Simulation summary

With PBEsol, we obtain for TaFe$_{4}$Cd in F$\bar{4}$3m a lowest Γ-point phonon frequency excluding acoustic modes (imaginary reported as negative) of 147.8 cm⁻¹. Calculations on ordered Zr$_{0.2}$Ti$_{0.8}$Te$_{2}$ in P$\bar{3}$m1 with rVV10 yield a lowest Γ-point phonon frequency excluding acoustic modes (imaginary reported as negative) of 14.99 cm⁻¹. Calculations on PdInSn4 in P4/mmm with PBEsol yield a lowest Γ-point phonon frequency excluding acoustic modes (imaginary reported as negative) of 40.07 cm⁻¹. Calculations on SrMg2Ag4 in I4/mmm with PET-OMat-S (machine-learned potential) yield a lowest Γ-point phonon frequency excluding acoustic modes (imaginary reported as negative) of 64.63 cm⁻¹. Calculations on Lu$_{2}$ScAlO$_{6}$ in C2/m (uniaxially strained by +1.5% along [010]) with PBEsol yield a lowest Γ-point phonon frequency excluding acoustic modes (imaginary reported as negative) of -63.01 cm⁻¹, a mean electronic dielectric constant ε$_{∞}$ of 4.527 and a polarization-averaged long-wavelength refractive index of 2.128. With PET-MAD-S 1.6+D3(BJ) (machine-learned potential), we obtain for C$_{6}$H$_{4}$S$_{4}$ in P2$_{1}$/c a lowest Γ-point phonon frequency excluding acoustic modes (imaginary reported as negative) of -25.18 cm⁻¹. Calculations on KP$_{6}$ in Pm$\bar{3}$m with HSE06 yield a lowest Γ-point phonon frequency excluding acoustic modes (imaginary reported as negative) of -50.66 cm⁻¹. Calculations on Sn2Zn3Se2Te3 in Imm2 with PET-OMAD-S (machine-learned potential) yield a lowest Γ-point phonon frequency excluding acoustic modes (imaginary reported as negative) of -82.04 cm⁻¹.